NiCu2GeP4 in P2_1, No. 4 / r²SCAN+rVV10 / density: 5.07 g/cm^3 / decomposition energy ΔE_d (compound minus competing phases): 51 meV atom⁻¹ / cohesion energy: 4.12 eV atom⁻¹ / density of states at the Fermi level: 0.17 per eV per atom